When Ni$_2$Ta$_3$ [I4/mmm] is calculated with DFT (r2SCAN) (remark: without LO-TO splitting), the highest Γ-point phonon frequency is 223 1/cm.
We ran SevenNet-0 (machine-learned potential) on CaZn2GaSi [I-4m2] (remark: without LO-TO splitting) and found that its highest Γ-point phonon frequency is 216 1/cm.
When ordered Cd$_{0.75}$Mg$_{0.25}$S [Amm2] is calculated with DFT (r2SCAN) (remark: without LO-TO splitting), the highest Γ-point phonon frequency is 328 1/cm.
When PbSiC [Cm] is calculated with DFT (PBEsol) (remark: without LO-TO splitting), the highest Γ-point phonon frequency is 1654 1/cm.
When CuAu$_2$ [I4/mmm] is calculated with DFT (r2SCAN) (remark: without LO-TO splitting), the highest Γ-point phonon frequency is 198 1/cm.
When ordered Cd$_{0.8}$Hg$_{0.2}$S [I$\bar{4}$m2] is calculated with DFT (PBEsol) (remark: without LO-TO splitting), the highest Γ-point phonon frequency is 286 1/cm.
When ScAuS$_2$ [R$\bar{3}$m] is calculated with DFT (PBEsol) (remark: without LO-TO splitting), the highest Γ-point phonon frequency is 418 1/cm.
When NiAuMn [I4mm] is calculated with hybrid DFT (HSE06) (remark: not the ground state; without LO-TO splitting), the highest Γ-point phonon frequency is 216 1/cm.
When RbMgBi [P4/nmm] is calculated with DFT (r2SCAN) (remark: without LO-TO splitting), the highest Γ-point phonon frequency is 245 1/cm.
When AlB2-type HfB$_2$ [P6/mmm] ((10$\bar{1}$0) in-plane biaxial strain of +2.25%) is calculated with DFT (r2SCAN) (remark: without LO-TO splitting), the highest Γ-point phonon frequency is 822 1/cm.
We ran hybrid DFT (HSE06) on RuTa$_3$ [Immm] (remark: without LO-TO splitting) and found that its highest Γ-point phonon frequency is 217 1/cm.
When In$_3$B$_2$AsSb$_4$ [R3m] is calculated with PET-OMAD-S (machine-learned potential) (remark: doubtful: the cell isn't fully relaxed; without LO-TO splitting), the highest Γ-point phonon frequency is 575 1/cm.
We ran DFT (r2SCAN) on Ag$_2$H$_6$P$_2$IBr [Pm] (remark: without LO-TO splitting) and found that its highest Γ-point phonon frequency is 2458 1/cm.
We ran GFN1-xTB (tight binding) on ordered W$_{0.5}$Mo$_{0.5}$S$_{1.75}$Se$_{0.25}$ [P3m1] ((0001) in-plane biaxial strain of +0.75%) (remark: doubtful: it relaxed to a cell whose proportions differ from the given one's by over 8%; without LO-TO splitting) and found that its highest Γ-point phonon frequency is 439 1/cm.
We ran DFT (r2SCAN) on Hf$_5$BN$_4$ [I4/m] (P = 1.5 GPa) (remark: without LO-TO splitting) and found that its highest Γ-point phonon frequency is 686 1/cm.
We ran hybrid DFT (HSE06) on Pd$_3$Ca$_2$Si [R$\bar{3}$m] (remark: without LO-TO splitting) and found that its highest Γ-point phonon frequency is 259 1/cm.